Calculated properties

We ran HSE06 with spin–orbit coupling on conduction-band electrons in orthorhombic SrSn₄Te₅ [Immm] and found that its maximum S²σ/τ at 300 K for abs(S) ≥ 100 μV/K is 11 ×10¹⁰ W/(m K² s) and its maximum S²σ/τ at 600 K for abs(S) ≥ 100 μV/K is 41 ×10¹⁰ W/(m K² s).
We ran HSE06 with spin–orbit coupling on mobile holes (h⁺) in cubic cesium hexafluorogermanate [Fm-3m] (remark: The holes are so heavy that they may hop rather than move in bands, which the calculation assumes) and found that its peak relaxation-time-normalized power factor at 300 K is 1.3 ×10¹⁰ W/(m K² s), its peak relaxation-time-normalized power factor at 600 K is 1.1 ×10¹⁰ W/(m K² s) and its peak relaxation-time-normalized power factor at 900 K is 1.7 ×10¹⁰ W/(m K² s).
When mobile holes (h⁺) in triclinic In₅SnSb₃Te [P1] is calculated with HSE06 with spin–orbit coupling, the peak relaxation-time-normalized power factor at 300 K is 4.5 ×10¹⁰ W/(m K² s), the peak relaxation-time-normalized power factor at 600 K is 13 ×10¹⁰ W/(m K² s) and the peak relaxation-time-normalized power factor at 900 K is 25 ×10¹⁰ W/(m K² s).
We ran r²SCAN with spin–orbit coupling on mobile holes (h⁺) in monoclinic Ba₂WO₃F₄ [Cc] (remark: The holes are so heavy that they may hop rather than move in bands, which the calculation assumes) and found that its peak relaxation-time-normalized power factor at 300 K is 6.0 ×10¹⁰ W/(m K² s), its peak relaxation-time-normalized power factor at 600 K is 6.8 ×10¹⁰ W/(m K² s) and its peak relaxation-time-normalized power factor at 900 K is 7.1 ×10¹⁰ W/(m K² s).